In2SbTe [P4/mmm] by r2SCAN -> formation energy -0.25 eV per atom